DFT results

| crystal | case | method | remark | result |
|---|---|---|---|---|
| melt-quenched amorphous InGaZnO4 (quench rate 270 K/ps) | In atom (bonded to 6 O; 3.65 Å from the defect) at interstitial H (charge +1; as a hydroxyl; nearest metals Zn at 2.6 Å, Zn at 2.6 Å, Zn at 2.7 Å, In at 2.9 Å and Ga at 3.1 Å) | r2SCAN | such values missed their lab check, which had only other elements; a learned potential made the glass | ¹¹⁵In quadrupolar coupling constant C_Q 231 MHz; quadrupolar asymmetry 0.54 |
| amorphous In-Ga-Zn oxide (In:Ga:Zn = 5:1:3) | In atom (bonded to 6 O; 3.17 Å from the defect) at an O vacancy holding two H (charge 0; as two H on metals; the missing O was bonded to 2 In and 1 Zn; nearest metals In at 2.1 Å, In at 2.1 Å, Zn at 2.2 Å, In at 3.2 Å and Zn at 3.2 Å) | HSE06 on r²SCAN geometries | such values missed their lab check, which had only other elements; a learned potential made the glass | ¹¹⁵In quadrupolar coupling constant C_Q 80 MHz |
| amorphous In-Ga oxide (In:Ga = 1:1) | In atom (bonded to 5 O; 2.97 Å from the defect) at interstitial H (charge -1; as a hydroxyl; nearest metals In at 2.7 Å, In at 2.7 Å, Ga at 2.9 Å, In at 3.0 Å and In at 3.0 Å) | HSE06 on r²SCAN geometries | such values missed their lab check, which had only other elements; a learned potential made the glass; metals trap two of the electrons, and in HSE06 such forms are almost never as stable as charge +1 | ¹¹⁵In quadrupolar coupling constant C_Q 302 MHz |
| amorphous indium-gallium oxide (3:1 In:Ga) | In atom (bonded to 6 O; 2.77 Å from the defect) at interstitial H (charge -1; as a hydroxyl; nearest metals In at 2.7 Å, In at 2.7 Å, In at 2.7 Å, In at 2.8 Å and In at 2.9 Å) | HSE06 on r²SCAN geometries | such values missed their lab check, which had only other elements; a learned potential made the glass; it may ionize in a larger cell; metals trap two of the electrons, and in HSE06 such forms are almost never as stable as charge +1; the sign means little, as η is near 1 | ¹¹⁵In quadrupolar coupling constant C_Q -193 MHz |
| a-In2O3 | In atom (bonded to 5 O; 3.97 Å from the defect) at interstitial H (charge -1; as H on metal; nearest metals In at 1.9 Å, In at 2.0 Å, In at 2.8 Å, In at 2.8 Å and In at 3.3 Å) | LAK on r²SCAN geometries | such values missed their lab check, which had only other elements; a learned potential made the glass; usually not the lowest form at this charge | ¹¹⁵In quadrupolar coupling constant C_Q 178 MHz |
| a-InGaZnO (In:Ga:Zn = 3:1:1) | In atom (bonded to 5 O at 2.07 to 2.51 Å), defect-free quenched configuration #3 | r²SCAN with semicore states | such values missed their lab check, which had only other elements; a learned potential made the glass | ¹¹⁵In quadrupolar coupling constant C_Q 248 MHz |
| amorphous indium-zinc oxide (1:1 In:Zn) | In atom (bonded to 5 O at 2.07 to 2.29 Å), defect-free quenched configuration #4 | LAK on r²SCAN geometries | such values missed their lab check, which had only other elements; a learned potential made the glass | ¹¹⁵In quadrupolar coupling constant C_Q -188 MHz |
| a-InGaZnO (In:Ga:Zn = 4:2:3) | In atom (bonded to 6 O at 2.08 to 2.29 Å), defect-free quenched configuration #5 | r2SCAN | such values missed their lab check, which had only other elements; a learned potential made the glass | ¹¹⁵In quadrupolar coupling constant C_Q -258 MHz; quadrupolar asymmetry 0.57 |
| a-InGaZnO (In:Ga:Zn = 3:1:2) | In atom (bonded to 5 O and 1 H; to 6 O without the defect; 2.04 Å from the defect) at an O vacancy holding two H (charge 0; as two H on metals; the missing O was bonded to 2 In, 1 Ga and 1 Zn; nearest metals In at 2.1 Å, In at 2.1 Å, Ga at 2.3 Å, Zn at 2.8 Å and Ga at 3.3 Å) | r2SCAN | such values missed their lab check, which had only other elements; a learned potential made the glass; includes a lasting rearrangement of the glass; the sign means little, as η is near 1 | ¹¹⁵In quadrupolar coupling constant C_Q 160 MHz; quadrupolar asymmetry 0.92 |
| a-InGaZnO (In:Ga:Zn = 2:1:1) | In atom (bonded to 6 O; 3.56 Å from the defect) at an O vacancy holding one H (charge -1; as H on metal; the missing O was bonded to 3 In and 1 Zn; nearest metals Zn at 1.8 Å, In at 2.2 Å, In at 2.7 Å, In at 2.8 Å and In at 3.4 Å) | r2SCAN | such values missed their lab check, which had only other elements; a learned potential made the glass; it may ionize in a larger cell; metals trap two of the electrons, and in HSE06 such forms are almost never as stable as charge +1 | ¹¹⁵In quadrupolar coupling constant C_Q -191 MHz; quadrupolar asymmetry 0.74 |
| a-InGaZnO (In:Ga:Zn = 10:1:1) | In atom (bonded to 5 O; 3.19 Å from the defect) at interstitial H (charge +1; as a hydroxyl; nearest metals Zn at 2.2 Å, In at 2.6 Å, In at 2.7 Å, In at 2.8 Å and In at 2.9 Å) | LAK on r²SCAN geometries | such values missed their lab check, which had only other elements; a learned potential made the glass | ¹¹⁵In quadrupolar coupling constant C_Q -320 MHz |
| a-InGaZnO (In:Ga:Zn = 2:1:2) | In atom (bonded to 5 O and 1 H; to 5 O without the defect; 1.96 Å from the defect) at interstitial H (charge -1; as H on metal; nearest metals In at 1.9 Å, In at 2.0 Å, Zn at 3.1 Å, Zn at 3.3 Å and Zn at 3.5 Å) | HSE06 on r²SCAN geometries | such values missed their lab check, which had only other elements; a learned potential made the glass; usually not the lowest form at this charge; includes a lasting rearrangement of the glass | ¹¹⁵In quadrupolar coupling constant C_Q 194 MHz |
| a-InGaZnO (In:Ga:Zn = 2:2:1) | In atom (bonded to 5 O; 2.44 Å from the defect) at interstitial H (charge -1; as a hydroxyl; nearest metals Ga at 2.3 Å, In at 2.4 Å, In at 2.4 Å, Zn at 2.5 Å and Ga at 2.5 Å) | LAK on r²SCAN geometries | such values missed their lab check, which had only other elements; a learned potential made the glass; it may ionize in a larger cell; metals trap two of the electrons, and in HSE06 such forms are almost never as stable as charge +1; the sign means little, as η is near 1 | ¹¹⁵In quadrupolar coupling constant C_Q 152 MHz |
| amorphous indium-gallium oxide (2:1 In:Ga) | In atom (bonded to 6 O; 3.99 Å from the defect) at an O vacancy (charge 0; the missing O was bonded to 1 In and 2 Ga; nearest metals Ga at 2.0 Å, In at 2.1 Å, Ga at 2.3 Å, In at 2.4 Å and In at 3.2 Å) | LAK on r²SCAN geometries | such values missed their lab check, which had only other elements; a learned potential made the glass | ¹¹⁵In quadrupolar coupling constant C_Q -129 MHz |
| a-InGaZnO (In:Ga:Zn = 4:1:1) | In atom (bonded to 6 O at 2.05 to 2.63 Å), defect-free quenched configuration #2 | HSE06 on r²SCAN geometries | such values missed their lab check, which had only other elements; a learned potential made the glass | ¹¹⁵In quadrupolar coupling constant C_Q 384 MHz |
| amorphous indium-zinc oxide (1:5 In:Zn) | In atom (bonded to 6 O; 3.77 Å from the defect) at an O vacancy (charge 0; the missing O was bonded to 1 In and 3 Zn; nearest metals Zn at 1.7 Å, Zn at 1.8 Å, Zn at 2.1 Å, In at 2.2 Å and Zn at 2.9 Å) | HSE06 on r²SCAN geometries | such values missed their lab check, which had only other elements; a learned potential made the glass; it may ionize in a larger cell; the sign means little, as η is near 1 | ¹¹⁵In quadrupolar coupling constant C_Q 213 MHz |